Simulation summary

The etch step (*O)2SiF2 + Cl2(g) → (*O)SiClF2 + *OCl (Cl2 breaking the Si-O back bond; once the site has reacted with 1 HF) on amorphous SiO2 with a free OH density of 1.4 nm⁻² (site: Si, initial bonds: F 1.58 Å, F 1.58 Å, O 1.59 Å, O 1.60 Å, bond broken: 1.59 Å, cell area: 1.45 nm²) was studied in RPBE//r2SCAN+rVV10 (remark: r2SCAN+rVV10 missed its lab check on barriers; a lower path may exist; one patch of a glass that a learned potential made; one site of one small amorphous model; the surface is metastable, as it has a lower form), where its activation barrier (from the adsorbed state) equals 2.70 eV, its transition-state energy (relative to the separated reactants) equals 2.87 eV, its reverse barrier equals 1.56 eV and its overall barrier (largest rise from any state to a later one) equals 2.87 eV.
The reaction Br* + H* → HBr(g) (recombinative desorption) at two top atoms that surface each other across a trough (Si-Br and Si-H) on otherwise hydrogen-covered silicon (110) surface (A = 1.25 nm² per surface cell) was studied in r2SCAN+rVV10 (remark: this method missed its lab check on barriers; no saddle was found), where its activation barrier equals 3.17 eV.